DFT results

compound & system & method & remark & result \\
\hline
bcc Mo & Al–vacancy pair moving on the Mo sublattice, path: the lowest for long-range travel & DFT (PBEsol) & a rival form or path lies close; this method missed its lab check & migration volume (positive if pressure raises the barrier) -0.4 Å³; slope of the migration barrier with tensile biaxial strain in the (110) plane (minimum over orientations) -46 meV/%; slope of the migration barrier with tensile biaxial strain in the (110) plane (maximum over orientations) 57 meV/%; slope of the migration barrier with tensile strain under uniaxial stress along [100] (minimum over orientations) -19 meV/%; slope of the migration barrier with tensile strain under uniaxial stress along [100] (maximum over orientations) 15 meV/% \\
H solute at the Σ9 (111)/($\bar{1}$$\bar{1}$5)[1$\bar{1}$0] asymmetric tilt GB in fcc Cu & solute in its most stable interstitial site, area per solute 1.00 nm² & DFT (r2SCAN) & this method missed its lab check & segregation energy from an interstitial site in bulk Cu (negative if bound) -0.12 eV \\